tetragonal CoNi4Zn2Al3 (P4/mmm), non-spin-polarized | DFT-r2SCAN | shear modulus 73 GPa | Young's modulus 192 GPa
monoclinic TlLuMg3S5 (P2/m) | r²SCAN+rVV10 | shear modulus 43 GPa | Young's modulus 105 GPa
rhombohedral KTa(PO4)2 (R-3) | DFT-r2SCAN | shear modulus 24 GPa | Young's modulus 50 GPa
rhombohedral EuSiF6 (R-3) | DFT-r2SCAN | shear modulus 11 GPa | Young's modulus 28 GPa
moganite (silicon dioxide) (C2/c) | DFT-r2SCAN | shear modulus 29 GPa | Young's modulus 64 GPa [experiment: SiO2 (amorphous): shear modulus 32 GPa (293 K), Young's modulus 70 GPa (bulk)]
orthorhombic PtCuGa (Pnma) | DFT-r2SCAN | shear modulus 31.7 GPa | Young's modulus 90 GPa
rhombohedral ThPa8Co6 (R-3) | DFT-r2SCAN | shear modulus 24 GPa | Young's modulus 69 GPa
cubic ScMgNi2 (Fm-3m) | DFT-r2SCAN | shear modulus 39 GPa | Young's modulus 103 GPa
trigonal V2C (vanadium hemicarbide) (P-3m1) | DFT-r2SCAN | shear modulus 102 GPa | Young's modulus 267 GPa
TiVBe3 (P4/mmm) | DFT-r2SCAN | shear modulus 102 GPa | Young's modulus 246 GPa
rhombohedral ordered HoOBr0.6Cl0.4 (R-3m) | r²SCAN+rVV10 | shear modulus 22 GPa | Young's modulus 57 GPa
alpha-osmium tetraphosphide | r²SCAN+rVV10 | shear modulus 126 GPa | Young's modulus 306 GPa